DFT results

With r2SCAN+rVV10, we obtain for a gain peak (mostly the antisymmetric N-H stretch of weakly hydrogen-bonded NH2 bonded to Si) in the infrared difference spectrum (after less before, reacting groups only, field normal to the surface, 20 cm-1 line width) of the step N-H* + Si(nPr)Cl3 → N-Si(nPr)Cl2* + HCl on β-Si3N4(0001) with 6.0 NH2 and 6.0 NH per nm² (1.5 nm² cell) (remark: not checked against measurements; the product may have lower forms) a per-cell gain in infrared absorption intensity, given as that of one equally tall line of 9.8 km/mol.

Calculations on a gain peak (mostly the O-H stretch of hydrogen-bonded OH bonded to Si; the higher in wavenumber of 2 such) in the infrared difference spectrum (after less before, reacting groups only, field normal to the surface, 20 cm-1 line width) of the step O-H* + SiMe2(NMe2)2 → O-SiMe(NMe2)2* + CH4 on amorphous SiO2 slab bearing 4.1 OH per square nanometer of surface (slab model with a cell area of 1.5 nm²) with r2SCAN+rVV10 (remark: not checked against measurements; one small patch, and a learned potential made the glass; the product may have lower forms) yield a per-cell gain in infrared absorption intensity, given as that of one equally tall line of 17 km/mol.

With r2SCAN+rVV10, we obtain for a gain peak (mostly the Si-H stretch of SiH2 bonded to C and Si) in the infrared difference spectrum (after less before, reacting groups only, field normal to the surface, 20 cm-1 line width) of the step SiH3CH3(g) → SiH2CH3* + H* (at two bonded surface atoms (bare Si and bare Si)) on otherwise H-terminated Si(110) (slab model with a cell area of 1.3 nm²) (remark: not checked against measurements; this method's intensities are noisy on Si and Ge, and weak ones by twofold or more; the product may have lower forms) a per-cell gain in infrared absorption intensity, given as that of one equally tall line of 3.0 km/mol.